First-principles data

Compound; Space group; Theory; Formation energy [eV/atom]
KSmSeS; R3m; r²SCAN+rVV10; -2.11